DFT results

According to r2SCAN meta-GGA, tetragonal WNi₁₄Al (P4/mmm, #123) has an average Bader volume per W atom of 13.2 Å³, an average Bader volume per Ni atom of 11.2 Å³ and an average Bader volume per Al atom of 4.8 Å³. According to r2SCAN meta-GGA, hexagonal Nd₅Zr₃Ni₁₆As₁₂ (P-62m, #189) has an average Bader volume per Nd atom of 18.4 Å³, an average Bader volume per Zr atom of 13.3 Å³, an average Bader volume per Ni atom of 13.0 Å³ and an average Bader volume per As atom of 18.6 Å³. According to r2SCAN meta-GGA, La2PdAu3Ga4 (P-4m2) has an average Bader volume per La atom of 22.3 Å³, an average Bader volume per Pd atom of 21.2 Å³, an average Bader volume per Au atom of 25.5 Å³ and an average Bader volume per Ga atom of 15.7 Å³. According to r2SCAN meta-GGA, orthorhombic BaRh₂Sn₂ (Fddd, #70) has an average Bader volume per Ba atom of 27.8 Å³, an average Bader volume per Rh atom of 24.0 Å³ and an average Bader volume per Sn atom of 25.4 Å³. At the r2SCAN+rVV10 level, rhombohedral CsPaSb₂ (R-3m, #166) shows an average Bader volume per Cs atom of 41.2 Å³, an average Bader volume per Pa atom of 24.4 Å³ and an average Bader volume per Sb atom of 45.9 Å³. According to r2SCAN meta-GGA, orthorhombic NiAu₂Te₂ (Ibam, #72) has an average Bader volume per Ni atom of 11.3 Å³, an average Bader volume per Au atom of 22.2 Å³ and an average Bader volume per Te atom of 24.6 Å³. At the r2SCAN+U level, NiNbO4 (I41md) shows an average Bader volume per Ni atom of 7.6 Å³, an average Bader volume per Nb atom of 8.9 Å³ and an average Bader volume per O atom of 12.0 Å³. According to r2SCAN+rVV10, monoclinic C₁₀H₁₇Br₂N₃ (P2₁, #4) has an average Bader volume per C atom of 9.2 Å³, an average Bader volume per H atom of 5.5 Å³, an average Bader volume per N atom of 12.6 Å³ and an average Bader volume per Br atom of 41.1 Å³.